DFT results

DFT-LDA predicts that ZrPbS (P4/nmm) (remark: doubtful) has a density of states at the Fermi energy of 0.383 states/eV per atom.
PW91 predicts that Mn3Cu3Sn2 (P-6m2) has a density of states at the Fermi energy of 0.869 states/eV per atom, a spin polarization near the Fermi level of -57.13 % and a largest atomic spin magnetic moment of 2.551 μ_B.
RPBE predicts that TiVSi2 (Cmmm) (pressurized to 12 GPa) has a density of states at the Fermi energy of 0.643 states/eV per atom and a mean Fermi speed of 3.301 10⁵ m/s.
r2SCAN+rVV10 predicts that PtNiSi2 (Pmc21) (uniaxial [010] strain of -2%) has a density of states at the Fermi energy of 0.210 states/eV per atom.